Compound & Space group & Method & Total-energy difference E − E_C2221 [meV per atom] \\
\hline
alpha-quartz SiO$_2$ & P3$_2$21 & MACE-MPA-0 (machine-learned potential) & 8.12 \\